1. NiPt (P4/mmm), on the lattice of NiFe: PET-OMat-S (machine-learned potential) elastic modulus C44 195.7 GPa, isotropic Poisson ratio (VRH) 0.353, aggregate compressional wave velocity VP 6.251 km/s, S-wave velocity of the polycrystalline material 2.980 km/s, Debye characteristic temperature from elastic data 446.1 K
2. Cd7ZnSe8 (P3m1): PET-OMat-S (machine-learned potential) elastic modulus C44 14.38 GPa, isotropic Poisson ratio (VRH) 0.344, aggregate compressional wave velocity VP 3.549 km/s, S-wave velocity of the polycrystalline material 1.731 km/s, Debye characteristic temperature from elastic data 188.2 K
3. Sn3P4 (P63/m): PET-MAD-S 1.6 (machine-learned potential) elastic modulus C44 16.10 GPa
4. Mn6AuInC2 (P4/mmm): MACE-MPA-0 (machine-learned potential) elastic modulus C44 78.85 GPa
5. BiRuV2O6 (R3): PET-OMat-S (machine-learned potential) (remark: not the ground state) elastic modulus C44 47.72 GPa
6. TiSiO4 (P-3m1): MACE-MPA-0 (machine-learned potential) elastic modulus C44 18.07 GPa
7. Zn2GeSnO6 (R3): MACE-MPA-0+D3(BJ) (machine-learned potential) elastic modulus C44 28.93 GPa, isotropic Poisson ratio (VRH) 0.361, aggregate compressional wave velocity VP 5.982 km/s, S-wave velocity of the polycrystalline material 2.788 km/s, Debye characteristic temperature from elastic data 421.7 K
8. IrCo3Si4 (R3): DFT (PBE) elastic modulus C44 95.24 GPa, isotropic Poisson ratio (VRH) 0.312, aggregate compressional wave velocity VP 6.420 km/s, S-wave velocity of the polycrystalline material 3.354 km/s, Debye characteristic temperature from elastic data 493.0 K
9. LaPd2Si (R-3m): PET-OMat-S (machine-learned potential) elastic modulus C44 11.40 GPa, isotropic Poisson ratio (VRH) 0.400, aggregate compressional wave velocity VP 3.940 km/s, S-wave velocity of the polycrystalline material 1.611 km/s, Debye characteristic temperature from elastic data 198.8 K
10. ScBiAl2O6 (R3): PET-OMat-S (machine-learned potential) elastic modulus C44 80.13 GPa, isotropic Poisson ratio (VRH) 0.263, aggregate compressional wave velocity VP 6.667 km/s, S-wave velocity of the polycrystalline material 3.779 km/s, Debye characteristic temperature from elastic data 567.7 K
11. Fe5Co6Pt2Cu (P4mm): EAM (force field) elastic modulus C44 124.5 GPa
12. Ta2MoVC4 (R-3m): PET-OMAD-S (machine-learned potential) elastic modulus C44 202.0 GPa, isotropic Poisson ratio (VRH) 0.276, aggregate compressional wave velocity VP 6.797 km/s, S-wave velocity of the polycrystalline material 3.784 km/s, Debye characteristic temperature from elastic data 578.0 K